## LiNbO3-type ZnSnO3 (R3c), (0001) surface
GGA-PBEsol results
remark: may be polar
surface energy: 1.38 J m⁻²

## cubic ZrNi4Zn intermetallic (No. 216)
r²SCAN, for the best-conducting or the mean polarisation results
remark: above a zero of ε1 at 0.30 eV that is too damped to count
lowest plasmon energy for the most conductive or the average polarisation: 14.87 eV

## tetragonal GeSi2Ti5 (No. 140)
r²SCAN results
shear modulus: 90 GPa
E: 223 GPa

## orthorhombic antiperovskite Ba3OSi, (120) surface
r²SCAN results
remark: perhaps lowered by a distortion
surface energy: 0.55 J m⁻²

## Ba3Fe3NbSi2O14 (P321)
Boltzmann equation in r²SCAN+U results
κ_C/(κ_P + κ_C) at T = 300 K (r2SCAN+U phonon BTE): 22.93 %
mean relative phonon linewidth at 300 K (BTE, r2SCAN+U): 3.18 %

## monoclinic zinc manganese chloride ZnMnCl4 (No. 14), (011) surface
r²SCAN+U+rVV10 results
surface energy: 0.18 J m⁻²

## hexagonal scandium silicide Sc5Si3 (No. 193)
r²SCAN results
r2SCAN square-wire resistivity ρ (w = 8 nm, T = 300 K, any SOC correction included): 120.9 μΩ cm
Drude relaxation time at 300 K: 15.5 fs
r2SCAN Ziman electron-phonon resistivity at 77 K, SOC-corrected where applicable: 12.52 μΩ cm
intraband plasma energy at the r2SCAN level: 1.84 eV
r2SCAN phonon-limited temperature coefficient of resistivity α at 300 K with any correction for spin-orbit coupling: 0.379 % per K
ratio of worst-direction to best-direction resistivity in r2SCAN, after any SOC correction: 1.26

## Ru2Ge3 (P-4c2)
HSE results
min[E_CB2(k) − E_CB1(k)] for k near the CBM (HSE06, up to 5 eV): 0.00 eV

## rhombohedral F6GeNi (No. 148), (01-12) surface
r²SCAN+U results
surface energy: 0.49 J m⁻²

## TmCo2Ge2 (I4/mmm)
GGA-PBEsol results
heat of formation: -0.66 eV atom⁻¹

## Zn2GeO4 (R-3)
G0W0 from r²SCAN results
calculated minimum direct G0W0 band gap without excitonic effects: 4.92 eV

## Co2GeAs (P21/c), (101) surface, no spin
r²SCAN results
surface energy: 1.73 J m⁻²